Formula, System, Theory, Remark, Result
gaseous Co(MeCp)(CO), name: carbonyl(methylcyclopentadienyl)cobalt, binary-encounter-Bethe (BEB) theory on Hartree-Fock orbitals with an ωB97M-V threshold, not checked against measurements; Hartree-Fock's electronic state may differ from DFT's, peak total electron-impact ionization cross section 17.8 Å²; electron energy at the peak of the ionization cross section 84 eV
gaseous RhS2, name: rhodium disulfide, binary-encounter-Bethe (BEB) theory on Hartree-Fock orbitals with an ωB97M-V threshold, "not checked against measurements; its ionization threshold is unsure; Hartree-Fock's electronic state may differ from DFT's; a ground state's spin is unsure; a species has a lower, rearranged form", peak total electron-impact ionization cross section 11.7 Å²; electron energy at the peak of the ionization cross section 69 eV
gaseous AuMe(N2), name: (dinitrogen)(methyl)gold, binary-encounter-Bethe (BEB) theory on Hartree-Fock orbitals with an ωB97M-V threshold, not checked against measurements; Hartree-Fock's electronic state may differ from DFT's, peak total electron-impact ionization cross section 11.5 Å²; electron energy at the peak of the ionization cross section 82 eV
gaseous ZrF4(py), name: tetrafluoro(pyridine)zirconium, binary-encounter-Bethe (BEB) theory on Hartree-Fock orbitals with an ωB97M-V threshold, not checked against measurements; Hartree-Fock's electronic state may differ from DFT's, peak total electron-impact ionization cross section 17.3 Å²; electron energy at the peak of the ionization cross section 98 eV
gaseous Rh(allyl), name: (allyl)rhodium, binary-encounter-Bethe (BEB) theory on Hartree-Fock orbitals with an ωB97M-V threshold, not checked against measurements; Hartree-Fock's electronic state may differ from DFT's, peak total electron-impact ionization cross section 14.9 Å²; electron energy at the peak of the ionization cross section 72 eV
gaseous BH2(tBu), name: (tert-butyl)borane, binary-encounter-Bethe (BEB) theory on Hartree-Fock orbitals with an ωB97M-V threshold, not checked against measurements, peak total electron-impact ionization cross section 13.3 Å²; electron energy at the peak of the ionization cross section 74 eV
gaseous V(OH), name: hydroxovanadium, binary-encounter-Bethe (BEB) theory on Hartree-Fock orbitals with an ωB97M-V threshold, not checked against measurements; Hartree-Fock's electronic state may differ from DFT's, peak total electron-impact ionization cross section 5.91 Å²; electron energy at the peak of the ionization cross section 74 eV
gaseous C2H2, name: acetylene, binary-encounter-Bethe (BEB) theory on Hartree-Fock orbitals with an ωB97M-V threshold, -, peak total electron-impact ionization cross section 4.44 Å²
gaseous ReMe, name: methylrhenium, binary-encounter-Bethe (BEB) theory on Hartree-Fock orbitals with an ωB97M-V threshold, not checked against measurements; Hartree-Fock's electronic state may differ from DFT's, peak total electron-impact ionization cross section 8.91 Å²; electron energy at the peak of the ionization cross section 64 eV
gaseous Ti(OMe)3, name: trimethoxotitanium, binary-encounter-Bethe (BEB) theory on Hartree-Fock orbitals with an ωB97M-V threshold, not checked against measurements; Hartree-Fock's electronic state may differ from DFT's, peak total electron-impact ionization cross section 16.3 Å²; electron energy at the peak of the ionization cross section 86 eV
gaseous Co(OAc), name: (acetato)cobalt, binary-encounter-Bethe (BEB) theory on Hartree-Fock orbitals with an ωB97M-V threshold, not checked against measurements; Hartree-Fock's electronic state may differ from DFT's, peak total electron-impact ionization cross section 9.61 Å²; electron energy at the peak of the ionization cross section 91 eV
gaseous AlF2, name: aluminium difluoride, binary-encounter-Bethe (BEB) theory on Hartree-Fock orbitals with an ωB97M-V threshold, not checked against measurements, peak total electron-impact ionization cross section 4.35 Å²; electron energy at the peak of the ionization cross section 96 eV